Simulation summary

orthorhombic Ba2Nb2O7 in Cmcm, (010) slab; r2SCAN; surface energy per unit area 0.3 J/m²
monoclinic Cu2HgSnTe2Se2 in C2, (11-1) slab; r²SCAN+rVV10; surface energy per unit area 0.5 J/m²
tetragonal CuHg2GaTe4 in I-42m, (110) slab; r²SCAN+rVV10; surface energy per unit area 0.4 J/m²
Ni2Pd3 in C2/c, (001) surface; r2SCAN; surface energy per unit area 1.6 J/m²
tetragonal TiMo7 in P4/mmm, (201) slab; r2SCAN; surface energy per unit area 3.2 J/m²
rhombohedral Hf3Ti2Al3 in R-3m, (10-14) slab; r2SCAN; surface energy per unit area 2.1 J/m²
BaZn2Sn2 in P4/nmm, (100) surface; r2SCAN; surface energy per unit area 0.7 J/m²
Fe3Ni in Cmmm, (100) surface; r2SCAN; surface energy per unit area 2.4 J/m²
tetragonal Dy2Pd2In in P4/mbm, (210) slab; r2SCAN; surface energy per unit area 1.3 J/m²
orthorhombic La3SbO7 in Cmcm, (110) slab; r2SCAN; surface energy per unit area 1.1 J/m²
monoclinic Hf4ON in P2_1/c, (11-1) slab; r2SCAN; surface energy per unit area 2.2 J/m²
orthorhombic Rb2TaF7 in Pmmn, (101) slab; r2SCAN; surface energy per unit area 0.2 J/m²